Computed values

At the r²SCAN+rVV10 level, one Ar atom in amorphous SnO2 (at one cell's bottleneck, in a ring of 5 Sn and 5 O atoms, centred 1.59 Å from the nearest atom of the undisturbed glass, closest contact Ar to O 2.43 Å, at the transition state) (remark: a learned potential made the glass; bonds of the glass change; a lower path may be missing) shows a q_Bader(Ar) of -0.02 e, a maximum atomic displacement of the glass of 1.22 Å, a strain energy stored in the glass of 3.17 eV and a strain energy remaining after removal of the gas of 0.70 eV.